AlFeSn in No. 107, biaxially strained by +2.25% in the (001) plane by WC => density of states within about 0.2 eV of the Fermi level 0.200 states/eV per atom, mean Fermi velocity 5.739 10⁵ m/s, spin polarisation near the Fermi level 91.64 %, largest spin moment on one atom 1.204 μB
MoPt in Pmma, -1% uniaxial strain along [100] by DFT-r2SCAN => density of states within about 0.2 eV of the Fermi level 0.658 states/eV per atom, mean Fermi velocity 3.984 10⁵ m/s, energy relative to the unstrained cell 2.440 meV/atom, uniaxial stress, positive in tension -5.179 GPa
Ru3Ta in No. 139 by DFT (LDA) => density of states within about 0.2 eV of the Fermi level 1.062 states/eV per atom, mean Fermi velocity 4.285 10⁵ m/s
Pd2In3Bi in Fmm2 by BEEF-vdW => density of states within about 0.2 eV of the Fermi level 0.417 states/eV per atom
CuSi in No. 216 by DFT-r2SCAN => density of states within about 0.2 eV of the Fermi level 0.590 states/eV per atom, mean Fermi velocity 9.224 10⁵ m/s, energy relative to the Immm structure 626.8 meV/atom
GeNi7 in No. 187, biaxially strained by +3.6% in the (0001) plane by rVV10 => density of states within about 0.2 eV of the Fermi level 1.649 states/eV per atom, spin polarisation near the Fermi level -68.00 %, largest spin moment on one atom 0.679 μB, energy relative to the unstrained cell 26.42 meV/atom, mean in-plane stress, positive in tension 9.500 GPa
Cl6CuMnRb2 in No. 164 by TM => density of states within about 0.2 eV of the Fermi level 0.780 states/eV per atom, spin polarisation near the Fermi level -11.04 %, largest spin moment on one atom 4.188 μB
Ni2RhSc4Zn in No. 166 by WC => density of states within about 0.2 eV of the Fermi level 0.650 states/eV per atom
Hf8NiPd in No. 123 by rMS-RPBEl => density of states within about 0.2 eV of the Fermi level 0.981 states/eV per atom
RuCo4Ni in Amm2 by DFT-PBEsol => density of states within about 0.2 eV of the Fermi level 1.165 states/eV per atom, spin polarisation near the Fermi level -16.60 %, largest spin moment on one atom 1.686 μB
Mo3Fe in Pm-3n by DFT-HSE06 => density of states within about 0.2 eV of the Fermi level 0.555 states/eV per atom, shear modulus (Hill average) 102.6 GPa, Young's modulus (Hill average) 269.9 GPa, elastic constant C11 497.0 GPa, elastic constant C12 117.1 GPa, elastic constant C44 66.18 GPa
Co3NiPd3 in No. 42, in the Fe3Co3Ni lattice by DFT-PBEsol => density of states within about 0.2 eV of the Fermi level 1.139 states/eV per atom, spin polarisation near the Fermi level -56.52 %, largest spin moment on one atom 1.835 μB
Pd3Cu3Ga2 in Pmmm by DFT-r2SCAN => density of states within about 0.2 eV of the Fermi level 0.268 states/eV per atom, shear modulus (Hill average) 58.41 GPa, Young's modulus (Hill average) 156.8 GPa, Poisson's ratio (Hill average) 0.342, longitudinal speed of sound in a polycrystal 4.920 km/s, transverse speed of sound in a polycrystal 2.410 km/s
Nb2Ta5 in No. 139 by MGGAC => density of states within about 0.2 eV of the Fermi level 1.315 states/eV per atom
Cr5Ir in No. 123, biaxially strained by -1% in the (100) plane by DFT-r2SCAN (remark: doubtful) => density of states within about 0.2 eV of the Fermi level 0.768 states/eV per atom, spin polarisation near the Fermi level 86.90 %, largest spin moment on one atom 2.712 μB, energy relative to the unstrained cell 2.279 meV/atom, mean in-plane stress, positive in tension -3.023 GPa
BaSrHg2Sb2 in P-3m1, at 2 GPa by DFT-PBEsol => density of states within about 0.2 eV of the Fermi level 0.325 states/eV per atom